Calculated properties

Zr2CoRh [P21/m] by r2SCAN -> G-modulus 48.7 GPa, Young's modulus 131 GPa, Poisson ratio (ν) 0.35, theoretical density 8.32 g/cm³, bulk modulus 143 GPa, Ranganathan–Ostoja-Starzewski anisotropy index 0.40
Mn3O5 [P-1, #2] by r²SCAN+U -> G-modulus 66.6 GPa, Young's modulus 175 GPa, Poisson ratio (ν) 0.32, theoretical density 4.91 g/cm³, bulk modulus 153 GPa, Ranganathan–Ostoja-Starzewski anisotropy index 0.43
C5H10N3O4P [P-1, #2] by r²SCAN+rVV10 -> G-modulus 6.7 GPa, Young's modulus 17.9 GPa, Poisson ratio (ν) 0.34, theoretical density 1.69 g/cm³, bulk modulus 17.1 GPa, Ranganathan–Ostoja-Starzewski anisotropy index 4.3
Te3SeO8 [P-1, #2] by r²SCAN+rVV10 -> G-modulus 21.1 GPa, Young's modulus 54.6 GPa, Poisson ratio (ν) 0.29, theoretical density 5.60 g/cm³, bulk modulus 43.0 GPa, Ranganathan–Ostoja-Starzewski anisotropy index 1.3
BaSr7Nb8O24 [Pm-3m, #221] by r2SCAN -> G-modulus 86.8 GPa, Young's modulus 224 GPa, Poisson ratio (ν) 0.29, theoretical density 5.89 g/cm³, bulk modulus 177 GPa, Ranganathan–Ostoja-Starzewski anisotropy index 0.32
HgCd2 [I4/mmm, #139] by r2SCAN -> G-modulus 12.6 GPa, Young's modulus 34.9 GPa, Poisson ratio (ν) 0.38, theoretical density 10.3 g/cm³, bulk modulus 44.5 GPa, Ranganathan–Ostoja-Starzewski anisotropy index 6.3
Sc2TiAlO [P4/mmm, #123] by r2SCAN -> G-modulus 73.0 GPa, Young's modulus 181 GPa, Poisson ratio (ν) 0.24, theoretical density 3.78 g/cm³, bulk modulus 115 GPa, Ranganathan–Ostoja-Starzewski anisotropy index 0.06
MgPd5S [P4/mmm, #123] by r2SCAN -> G-modulus 49.5 GPa, Young's modulus 134 GPa, Poisson ratio (ν) 0.35, theoretical density 9.16 g/cm³, bulk modulus 149 GPa, Ranganathan–Ostoja-Starzewski anisotropy index 0.46
beta-AgVO3 [Cm] by r2SCAN -> G-modulus 17.9 GPa, Young's modulus 50.5 GPa, Poisson ratio (ν) 0.41, theoretical density 5.51 g/cm³, bulk modulus 77.8 GPa, Ranganathan–Ostoja-Starzewski anisotropy index 7.2 [experiment: AgVO3 (orthorhombic): density 5200 kg/m³, or 5.2 g/cm³]
Rh4IrPt5 [P-1, #2] by r2SCAN -> G-modulus 122 GPa, Young's modulus 321 GPa, Poisson ratio (ν) 0.31, theoretical density 18 g/cm³, bulk modulus 286 GPa, Ranganathan–Ostoja-Starzewski anisotropy index 0.18
Zr3Fe3CuGe2 [P-62m] by r2SCAN -> G-modulus 73.2 GPa, Young's modulus 186 GPa, Poisson ratio (ν) 0.27, theoretical density 7.39 g/cm³, bulk modulus 137 GPa, Ranganathan–Ostoja-Starzewski anisotropy index 0.52
Hf4RhPd3 [Pm, #6] by r2SCAN -> G-modulus 35.9 GPa, Young's modulus 100 GPa, Poisson ratio (ν) 0.39, theoretical density 12.9 g/cm³, bulk modulus 149 GPa, Ranganathan–Ostoja-Starzewski anisotropy index 1.8
Hg-1212 (Ba2CaCu2HgO6) by r2SCAN -> G-modulus 33.7 GPa, Young's modulus 89.6 GPa, Poisson ratio (ν) 0.33, theoretical density 6.41 g/cm³, bulk modulus 84.1 GPa, Ranganathan–Ostoja-Starzewski anisotropy index 3.5 [experiment: Ba2CaCu2HgO6 (Hg-1212, P4/mmm): bulk modulus 84 GPa (optimally doped)]
Zn3Al2 [P21/m, #11] by r2SCAN -> G-modulus 31.8 GPa, Young's modulus 85.4 GPa, Poisson ratio (ν) 0.34, theoretical density 5.50 g/cm³, bulk modulus 89.3 GPa, Ranganathan–Ostoja-Starzewski anisotropy index 2.5
C10H16BrN3 [Cc] by r²SCAN+rVV10 -> G-modulus 3.6 GPa, Young's modulus 9.7 GPa, Poisson ratio (ν) 0.36, theoretical density 1.48 g/cm³, bulk modulus 10.7 GPa, Ranganathan–Ostoja-Starzewski anisotropy index 2.2
Co2Pt2GeSi [P4mm, #99] by r2SCAN -> G-modulus 51.4 GPa, Young's modulus 142 GPa, Poisson ratio (ν) 0.39, theoretical density 12.8 g/cm³, bulk modulus 207 GPa, Ranganathan–Ostoja-Starzewski anisotropy index 0.42